DFT results

formula; space group; system; method; remark; overall reaction energy per atom removed [eV]
(100) crystal face of the δ form of ZnCl2; -; reaction Zn* + 2 Cl* + HCOOH(g) → Zn vacancy + ZnCl(HCOO)(g) + HCl(g) at a top Zn atom (originally bonded to 4 Cl), cell area 1.82 nm²; ωB97M-V//r²SCAN+rVV10; r2SCAN+rVV10 missed its lab check on which materials etch; 2.99
bulk Al2O3; R-3c; etch reaction 1/2 Al2O3(s) + 3 HCl(g) + CO(g) → AlCl3(CO)(g) + 1.5 H2O(g); HSE06-D3(BJ)//r²SCAN+rVV10; only r2SCAN+rVV10 has a lab check's verdict; 0.98
GaF3(s); R-3c; etch reaction GaF3(s) + 3 Hhfac(g) → Ga(hfac)3(g) + 3 HF(g); r²SCAN+rVV10; -; 1.33
YF3(s); Pnma; etch reaction YF3(s) + HNMe2(g) → YF2(NMe2)(g) + HF(g); RPBE//r²SCAN+rVV10; only r2SCAN+rVV10 has a lab check's verdict; 4.01
chlorinated monoclinic HfO2(-111), with 9.2 Cl per nm²; -; reaction Hf* + 4 Cl* + Hhfac(g) → Hf vacancy + HfCl3(hfac)(g) + HCl(g) at a top Hf atom (originally bonded to 4 O and 3 Cl), 1.31 nm² cell; RPBE//r²SCAN+rVV10; "r2SCAN+rVV10 missed its lab check on which materials etch; includes the strain of a crowded layer; may include a rearrangement of the surface"; -2.33
bulk MnO; R-3m; etch reaction MnO(s) + 2 Hacac(g) → Mn(acac)2(g) + H2O(g); r²SCAN+rVV10; -; 0.42
bulk AlF3; R-3c; etch reaction AlF3(s) + NMe3(g) → AlF3(NMe3)(g); ωB97M-V//r²SCAN+rVV10; only r2SCAN+rVV10 has a lab check's verdict; 1.19
(100) surface of β-ZrF4; -; reaction Zr* + 4 F* + 2 HBr(g) → Zr vacancy + ZrF2Br2(g) + 2 HF(g) at a top Zr atom (originally bonded to 6 F), cell area 1.54 nm²; RPBE//r²SCAN+rVV10; r2SCAN+rVV10 missed its lab check on which materials etch; 1.12
MnCl2(s); R-3m; etch reaction MnCl2(s) + 2 PMe3(g) → MnCl2(PMe3)2(g); HSE06-D3(BJ)//r²SCAN+rVV10; only r2SCAN+rVV10 has a lab check's verdict; 0.17
β-ZrF4(100); -; reaction Zr* + 4 F* + PMe3(g) → Zr vacancy + ZrF4(PMe3)(g) at a top Zr atom (originally bonded to 6 F), 1.54 nm² cell; RPBE//r²SCAN+rVV10; not checked against measurements; 0.13
CaF2(s); Fm-3m; etch reaction CaF2(s) + 2 Hhfac(g) → Ca(hfac)2(g) + 2 HF(g); r²SCAN+rVV10; -; 2.93
LiF(100); -; reaction Li* + F* + HCOOH(g) → Li vacancy + Li(HCOO)(g) + HF(g) at a top Li atom (originally bonded to 5 F), 1.18 nm² cell; RPBE//r²SCAN+rVV10; r2SCAN+rVV10 missed its lab check on which materials etch; 2.89